Computed values

- step Al(CH3)3Cl* + Cu* → Al(CH3)2Cl* + Cu(CH3)* on the Al-terminated (001) facet of the θ phase of CuAl2: harmonic transition-state theory on r²SCAN+rVV10//rev-vdW-DF2 (remark: the same calculation in rev-vdW-DF2 missed its lab check on barriers; the saddle is only one stage's, and another may be higher; DFT didn't follow the whole path) log₁₀(k_−1/s⁻¹), reverse step, per site with θ = 1 for each reacting adsorbate, T = 300 °C 5.9
- SiICH3(a) → CH3(a) + SiI(a) at the Si-terminated NbSi2(10-12) surface: harmonic transition-state theory on optB88-vdW//rev-vdW-DF2 (remark: the same calculation in rev-vdW-DF2 missed its lab check on barriers; a pose with a barely broken bond is lower; the surface itself rearranges) log₁₀(k_−1/s⁻¹), reverse step, per site with θ = 1 for each reacting adsorbate, T = 300 °C -0.9
- dissociation step *RuCl2(CO)2 → *RuCl2(CO) + *CO on Cl/Ru(0001) with 5.9 Cl atoms per nm² already on the surface, cell cross-section 1.02 nm^2: harmonic transition-state theory on rev-vdW-DF2 (remark: this method missed its lab check on clean surfaces' barriers; an adsorbed state may be short-lived; the barrier may be too high, as the path starts above the reactants' lowest state; the saddle has no imaginary mode on a rigid slab; the barrier may be too low, as DFT didn't follow the whole path; an earlier saddle may be higher) log₁₀(k_−1/s⁻¹), reverse step, per site with θ = 1 for each reacting adsorbate, T = 300 °C -1.5
- formation of NH2* and HBr* from NH3* and Br* on Si-terminated MoSi2(10-11) (hexagonal phase): harmonic transition-state theory on r²SCAN+rVV10//rev-vdW-DF2 (remark: the same calculation in rev-vdW-DF2 missed its lab check on barriers) log₁₀(k_−1/s⁻¹), reverse step, per site with θ = 1 for each reacting adsorbate, T = 300 °C 7.3
- cleavage of hydrogen from surface-bound CH3O, with HCHO and H both staying adsorbed, on TaSi2(10-12) terminated by silicon: harmonic transition-state theory on RPBE//rev-vdW-DF2 (remark: the surface itself rearranges) log₁₀(k_−1/s⁻¹), reverse step, per site with θ = 1 for each reacting adsorbate, T = 300 °C 3.6
- surface reaction WOF4* + Si* → WOF3* + SiF* on the Si-terminated (112) surface of tetragonal WSi2: harmonic transition-state theory on RPBE//rev-vdW-DF2 (remark: the surface itself rearranges) log₁₀(k_−1/s⁻¹), reverse step, per site with θ = 1 for each reacting adsorbate, T = 300 °C -1.5
- conversion of adsorbed Mo(CH3)Cl4 and adsorbed hydrogen into adsorbed MoCl4 and adsorbed CH4 on Mo(110): harmonic transition-state theory on r²SCAN+rVV10//rev-vdW-DF2 (remark: the same calculation in rev-vdW-DF2 missed its lab check on barriers; the path may rise further; only an estimate, as no saddle converged; a reactant or product has no intact minimum; further bonds break past the saddle) log₁₀(k_−1/s⁻¹), reverse step, per site with θ = 1 for each reacting adsorbate, T = 300 °C 3.8
- the reaction SiClI* → SiI* + Cl* on Si-terminated IrSi(011) (axes b < a < c): harmonic transition-state theory on RPBE//rev-vdW-DF2 (remark: an adsorbate has partly split) log₁₀(k_−1/s⁻¹), reverse step, per site with θ = 1 for each reacting adsorbate, T = 300 °C 9.5